[r2SCAN ΔSCF on r2SCAN+rVV10 geometries] clean Ir(111) surface, surface Ir atom (bonded to 9 Ir, and to Cl of the adsorbate; level with the adsorbate-free surface's top heavy atom; one of 3 alike) beside reacted SiHCl3 (split into Cl2Si (on Ir), H (on Ir) and Cl (on Ir)), surface coverage 0.98 nm⁻² (remark: its lab check passed, but had no case like this; other products may be lower): core-level Ir 4f7/2 binding energy (from the Fermi level, calibrated to one measured line) = 60.46 eV, core-level Ir 4f7/2 binding-energy shift (relative to the substrate's own line) = -0.35 eV, initial-state part of the Ir 4f7/2 shift (relative to the substrate's own line) = -0.34 eV, final-state (screening) part of the Ir 4f7/2 shift (relative to the substrate's own line) = -0.01 eV